Computed values

Ga3AlN2Sb2 (space group Pmm2); DFT-PBEsol; density of states within about 0.2 eV of the Fermi level 0.302 states/eV per atom